GaAlPSb in P2221 by optB86b-vdW -> formation energy from the elements -0.26 eV atom⁻¹